{"formula": "KMg2FeAlSi3O12", "sg": "P1, No. 1", "xc": "Boltzmann equation in r2SCAN", "relative coherence contribution to the lattice thermal conductivity at 300 K (BTE, r2SCAN) [%]": 9.87, "average relative linewidth ⟨Γ/ω⟩ at 300 K from the r2SCAN phonon Boltzmann equation [%]": 1.73}